Relaxed structures from a DFT study of Ca on Al's site next to interstitial H in AlN (P63mc)

They can include metastable forms, forms that only their symmetry keeps from distorting, and reference structures, such as a clean host or a free molecule. Many lattices were held, and may come from another functional. Learned potentials proposed many of the starting structures, and made any amorphous part.

A supercell with the defect (35 Al, 1 Ca, 1 H and 36 N atoms, charge +1, net moment 1 μB), relaxed in r2SCAN:
73
Lattice="-7.7678 -2.6908 -4.9789 7.7678 2.6908 -4.9789 4.6607 -8.0725 4.9789" pbc="T T T"
N 1.572 -0.887 -8.057
N -1.536 -0.882 -7.985
Al 0.023 -1.796 -7.478
N -1.517 -4.495 -5.589
N 1.558 -4.488 -5.57
N 4.665 -4.486 -5.574
N 0.038 -1.804 -5.594
N 3.131 -1.799 -5.568
N -3.115 -1.804 -5.503
N 4.673 0.892 -5.366
Al -1.524 -0.878 -5.154
Al -3.107 -3.651 -5.113
Al 1.538 -6.281 -4.979
Al 4.659 -6.275 -4.97
Al 0.013 -3.585 -4.988
Al 3.113 -3.6 -4.979
Al 1.585 -0.893 -4.998
Al 4.672 -0.898 -4.922
Al 6.213 1.798 -4.912
H -0.365 -0.201 -3.551
N 7.576 -6.169 -3.153
N -3.095 -3.974 -3.216
N -1.203 -0.698 -3.236
N -4.675 -6.322 -3.088
N -1.539 -6.307 -3.097
N 1.539 -6.274 -3.09
N 4.621 -6.266 -3.083
N -0.003 -3.585 -3.075
N 3.099 -3.591 -3.089
N 6.191 -3.552 -3.085
N 1.599 -0.89 -3.091
N 7.776 -0.89 -3.086
N 4.672 -0.909 -3.021
Ca -3.022 -1.827 -2.622
Al -3.094 -7.168 -2.488
Al 0.014 -7.182 -2.485
Al 3.092 -7.142 -2.496
Al 6.174 -7.147 -2.49
Al -4.727 -4.564 -2.465
Al -1.472 -4.57 -2.454
Al 1.566 -4.497 -2.492
Al 4.658 -4.475 -2.501
Al 7.718 -4.468 -2.491
Al 3.12 -1.811 -2.501
Al 6.234 -1.791 -2.495
Al 9.299 -1.806 -2.485
Al 4.655 0.898 -2.509
Al 0.127 -1.839 -2.435
N -1.577 -9.877 -0.606
N -0.003 -7.153 -0.607
N 6.208 -7.171 -0.583
N 3.103 -7.139 -0.611
N -1.552 -4.481 -0.585
N 1.546 -4.486 -0.597
N 4.66 -4.464 -0.602
N 7.765 -4.491 -0.592
N 10.867 -4.489 -0.577
N -0.004 -1.79 -0.57
N 3.078 -1.815 -0.615
Al -0.058 -8.938 -0.015
Al -1.556 -6.281 0.01
Al 1.544 -6.276 -0.003
Al 7.771 -6.28 0.024
Al 4.664 -6.246 -0.02
Al 0.004 -3.591 0.007
Al 3.098 -3.6 -0.011
Al 6.222 -3.594 -0.017
Al 1.56 -0.887 0.005
N 1.534 -6.285 1.902
N 7.764 -6.27 1.935
N 4.677 -6.25 1.891
Al 6.228 -7.163 2.497
Al 3.107 -7.049 2.537

A supercell with the defect (35 Al, 1 Ca, 1 H and 36 N atoms, charge +1, net moment 1 μB), relaxed in HSE06:
73
Lattice="-7.7678 -2.6908 -4.9789 7.7678 2.6908 -4.9789 4.6607 -8.0725 4.9789" pbc="T T T"
N 1.572 -0.886 -8.056
N -1.537 -0.881 -7.984
Al 0.022 -1.795 -7.479
N -1.517 -4.495 -5.588
N 1.558 -4.488 -5.571
N 4.665 -4.485 -5.574
N 0.037 -1.804 -5.594
N 3.13 -1.798 -5.566
N -3.114 -1.804 -5.501
N 4.675 0.89 -5.369
Al -1.524 -0.876 -5.157
Al -3.107 -3.65 -5.128
Al 1.536 -6.282 -4.98
Al 4.659 -6.275 -4.97
Al 0.013 -3.585 -4.988
Al 3.113 -3.601 -4.979
Al 1.584 -0.892 -4.997
Al 4.672 -0.897 -4.919
Al 6.212 1.798 -4.911
H -0.361 -0.198 -3.552
N 7.581 -6.174 -3.151
N -3.097 -3.979 -3.218
N -1.198 -0.695 -3.237
N -4.674 -6.321 -3.087
N -1.541 -6.305 -3.096
N 1.537 -6.274 -3.09
N 4.62 -6.265 -3.083
N -0.004 -3.583 -3.074
N 3.098 -3.591 -3.089
N 6.19 -3.552 -3.085
N 1.6 -0.89 -3.091
N 7.777 -0.89 -3.086
N 4.672 -0.909 -3.016
Ca -3.014 -1.825 -2.624
Al -3.094 -7.167 -2.489
Al 0.011 -7.183 -2.488
Al 3.091 -7.141 -2.497
Al 6.176 -7.144 -2.491
Al -4.737 -4.568 -2.46
Al 1.567 -4.498 -2.492
Al 4.658 -4.475 -2.501
Al 7.717 -4.472 -2.493
Al 3.119 -1.812 -2.502
Al 6.236 -1.792 -2.496
Al 9.299 -1.808 -2.486
Al 4.654 0.899 -2.509
Al -1.463 -4.575 -2.45
Al 0.13 -1.837 -2.434
N -1.578 -9.877 -0.606
N -0.004 -7.153 -0.608
N 6.207 -7.171 -0.583
N 3.103 -7.138 -0.611
N -1.552 -4.48 -0.583
N 1.545 -4.486 -0.597
N 4.66 -4.464 -0.601
N 7.765 -4.492 -0.592
N 10.866 -4.489 -0.576
N -0.004 -1.79 -0.569
N 3.078 -1.815 -0.615
Al -0.059 -8.937 -0.012
Al -1.556 -6.281 0.01
Al 1.543 -6.276 -0.003
Al 7.772 -6.281 0.023
Al 4.664 -6.246 -0.02
Al 0.005 -3.59 0.008
Al 3.098 -3.6 -0.011
Al 6.223 -3.595 -0.017
Al 1.56 -0.886 0.005
N 1.534 -6.286 1.902
N 7.764 -6.271 1.934
N 4.677 -6.249 1.891
Al 6.228 -7.162 2.497
Al 3.107 -7.047 2.538

A supercell with the defect (35 Al, 1 Ca, 1 H and 36 N atoms, charge +1, net moment 1 μB), relaxed in PBEsol:
73
Lattice="-7.7678 -2.6908 -4.9789 7.7678 2.6908 -4.9789 4.6607 -8.0725 4.9789" pbc="T T T"
N 1.578 -0.893 -8.056
N -1.532 -0.889 -7.986
Al 0.032 -1.807 -7.481
N -1.518 -4.495 -5.588
N 1.56 -4.493 -5.569
N 4.668 -4.49 -5.574
N 0.04 -1.81 -5.595
N 3.132 -1.805 -5.571
N -3.117 -1.803 -5.502
N 4.669 0.898 -5.393
Al -1.52 -0.885 -5.155
Al -3.104 -3.655 -5.051
Al 1.543 -6.281 -4.976
Al 4.659 -6.275 -4.975
Al 0.015 -3.591 -4.982
Al 3.114 -3.6 -4.983
Al 1.589 -0.907 -4.998
Al 4.673 -0.896 -4.946
Al 6.213 1.791 -4.917
H -0.346 -0.202 -3.55
N 7.509 -6.127 -3.181
N -3.086 -3.892 -3.186
N -1.205 -0.702 -3.236
N -4.676 -6.328 -3.084
N -1.53 -6.312 -3.091
N 1.546 -6.279 -3.089
N 4.624 -6.265 -3.084
N 0.004 -3.597 -3.075
N 3.1 -3.594 -3.089
N 6.186 -3.552 -3.088
N 1.594 -0.897 -3.09
N 7.778 -0.899 -3.088
N 4.671 -0.909 -3.036
Ca -3.068 -1.774 -2.646
Al -3.092 -7.164 -2.492
Al 0.014 -7.178 -2.489
Al 3.09 -7.153 -2.494
Al 6.148 -7.178 -2.473
Al -4.677 -4.55 -2.483
Al -1.508 -4.55 -2.474
Al 1.565 -4.499 -2.49
Al 4.654 -4.473 -2.496
Al 7.719 -4.428 -2.472
Al 3.124 -1.811 -2.499
Al 6.23 -1.78 -2.492
Al 9.307 -1.804 -2.484
Al 4.66 0.889 -2.503
Al 0.117 -1.854 -2.434
N -1.582 -9.884 -0.607
N 6.212 -7.176 -0.577
N 0.001 -7.15 -0.607
N 3.108 -7.142 -0.609
N -1.549 -4.484 -0.587
N 1.552 -4.49 -0.595
N 4.664 -4.467 -0.599
N 7.766 -4.494 -0.585
N 10.869 -4.493 -0.572
N -0.003 -1.796 -0.566
N 3.084 -1.814 -0.61
Al -0.056 -8.942 -0.068
Al -1.557 -6.276 -0.001
Al 1.551 -6.276 -0.001
Al 7.773 -6.283 0.035
Al 4.665 -6.247 -0.016
Al 0.004 -3.599 0.003
Al 3.102 -3.598 -0.003
Al 6.219 -3.588 -0.003
Al 1.562 -0.896 0.006
N 1.534 -6.293 1.906
N 4.678 -6.254 1.892
N 7.766 -6.276 1.944
Al 6.224 -7.173 2.491
Al 3.11 -7.054 2.541

A supercell with the defect (35 Al, 1 Ca, 1 H and 36 N atoms, charge +1, net moment 1 μB), relaxed in RPBE:
73
Lattice="-7.7678 -2.6908 -4.9789 7.7678 2.6908 -4.9789 4.6607 -8.0725 4.9789" pbc="T T T"
N 1.579 -0.891 -8.056
N -1.531 -0.889 -7.983
Al 0.034 -1.807 -7.481
N -1.516 -4.495 -5.587
N 1.56 -4.494 -5.569
N 4.668 -4.489 -5.574
N 0.041 -1.811 -5.595
N 3.133 -1.804 -5.571
N -3.118 -1.803 -5.501
N 4.669 0.898 -5.386
Al -1.521 -0.885 -5.16
Al -3.103 -3.656 -5.053
Al 1.543 -6.282 -4.977
Al 4.659 -6.275 -4.976
Al 0.016 -3.591 -4.982
Al 3.115 -3.599 -4.983
Al 1.591 -0.907 -4.998
Al 4.673 -0.896 -4.942
Al 6.213 1.791 -4.914
H -0.356 -0.208 -3.558
N 7.505 -6.126 -3.182
N -3.087 -3.897 -3.187
N -1.204 -0.702 -3.237
N -4.677 -6.329 -3.084
N -1.529 -6.312 -3.091
N 1.545 -6.278 -3.09
N 4.622 -6.265 -3.084
N 0.003 -3.594 -3.075
N 3.1 -3.594 -3.089
N 6.185 -3.551 -3.088
N 1.599 -0.897 -3.09
N 7.779 -0.898 -3.089
N 4.672 -0.91 -3.034
Ca -3.069 -1.775 -2.641
Al -3.091 -7.162 -2.491
Al 0.014 -7.178 -2.489
Al 3.089 -7.152 -2.494
Al 6.145 -7.178 -2.473
Al -4.679 -4.552 -2.483
Al -1.507 -4.551 -2.474
Al 1.564 -4.498 -2.491
Al 4.653 -4.472 -2.496
Al 7.717 -4.427 -2.472
Al 3.126 -1.812 -2.498
Al 6.231 -1.78 -2.492
Al 9.307 -1.805 -2.484
Al 4.66 0.888 -2.503
Al 0.121 -1.852 -2.434
N -1.583 -9.884 -0.608
N 6.213 -7.176 -0.578
N 0.001 -7.149 -0.606
N 3.108 -7.141 -0.609
N -1.55 -4.483 -0.587
N 1.552 -4.49 -0.595
N 4.664 -4.466 -0.6
N 7.766 -4.495 -0.586
N 10.869 -4.494 -0.573
N -0.004 -1.794 -0.566
N 3.084 -1.814 -0.609
Al -0.057 -8.942 -0.07
Al -1.557 -6.275 -0.001
Al 1.55 -6.276 -0.002
Al 7.773 -6.283 0.039
Al 4.665 -6.246 -0.015
Al 0.004 -3.599 0.002
Al 3.102 -3.599 -0.003
Al 6.219 -3.589 -0.004
Al 1.562 -0.896 0.005
N 1.534 -6.295 1.906
N 4.68 -6.25 1.893
N 7.766 -6.276 1.947
Al 6.223 -7.173 2.49
Al 3.113 -7.051 2.541
